crystal	symmetry	case	theory	remark	result
the reaction Ti(CH3)2(NH3)Cp2* → Ti(CH3)2Cp2* + NH3* on N/Ti-terminated TiN(100)	-	-	RPBE//rev-vdW-DF2	this method puts whole depositions too far uphill	surface reaction energy ΔE, each adsorbate in its own cell -0.98 eV
4H-silicon carbide	-	Cl_C–Ga_Si complex, 4H polytype, charge +1, Cs symmetry	r2SCAN meta-GGA	-	average distance between the defect Cl atom and 2 neighboring Si atoms 2.226 angstrom; total spin magnetic moment 1 Bohr magnetons
YAl₃N₄	Cm, #8	point defect Pd_Y, an ordered alloy	G0W0 from r²SCAN + r²SCAN relaxation energies	less sure for a partly filled d or f shell; the host's gap may be too narrow; not converged with the cell's size; not checked against measurements	E(2+/1+) - E_VBM 0.54 eV
a-HfO₂ (6.7 F/nm²)	-	surface Hf atom (bonded to 3 O and 3 F, and to N of the adsorbate; 2.7 Å below the adsorbate-free surface's top heavy atom) beside intact adsorbed NH3, coverage 0.84 per nm²	r²SCAN ΔSCF on r²SCAN+rVV10 geometries	its lab check passed, but had no case like this; one small patch, and a learned potential made the glass; the surface is metastable, as it has a lower form; its calibration, in a metal, may not carry over; a bond of the surface opens; less sure for a transition metal in a compound	Hf 4f7/2 binding energy (referenced to the vacuum level of the adsorbate-free surface, calibrated to one measured line) 22.50 eV
initially adsorbate-free Al(110) slab with O added at an areal density of 1.1 nm⁻²	-	recoil ejection of Al from the surface, kick along the outward normal to the Al atom, which has 6 Al-Al and 1 Al-O bonds to the surface and lies 0.43 Å below the highest atom, 0.90 nm² cell at 0 K	RPBE on r²SCAN geometries	the same calculation in r2SCAN missed its lab check on differences between elements' cohesive energies	energy to remove a neutral Al atom to infinity without relaxation 3.90 eV
LaF₃(0001) facet	-	ligand transfer F* + B(OCH3)3 → OCH3* + BF(OCH3)2, which hands OCH3 to a top La atom (originally bonded to 9 F), 1.33 nm² cell	r²SCAN+rVV10	not checked against measurements	binding energy of the reactant on the surface before reaction (negative if bound) -1.22 eV; energy of reaction from the isolated reactants to the adsorbed products, without desorption -0.76 eV
β-gallium(III) oxide	C2/m, #12	Mg_Ga–Zn_Ga complex, charge 0, spin 1, on the Ga site with 4 O at a mean 1.84 Å and the Ga site with 6 O at a mean 2.00 Å, about C1 symmetry, nucleus: Ga with 4 O at 1.81 to 1.89 Å, 1.89 Å from the atom with the most spin	PBEsol on HSE06 geometries	the ground state is unsure	⁶⁹Ga quadrupolar coupling constant C_Q 21.5 MHz; Voronoi spin population of the atom -0.004 electrons
VSi₂ (vanadium disilicide)	P6₂22, #180	B at a vacancy trap on the V sublattice, B next to 4 Si and 3 V	RPBE on rescaled r²SCAN geometries	not checked against measurements	E_b of interstitial B to the vacancy (no ZPE, E_b > 0 for attraction) 0.41 eV; vacancy trap binding energy for the boron interstitial (attraction positive, r2SCAN ZPVE included) 0.40 eV